B2AsP in I-42d, #122; the RPA on formation and cohesion (on r2SCAN's orbitals); cohesive energy E_coh from ACFDT-RPA 4.67 eV atom⁻¹